Simulation summary

Q: What does HSE06 give for BaZnGa (P-6m2)?
A: The elastic Debye temperature is 163.5 K.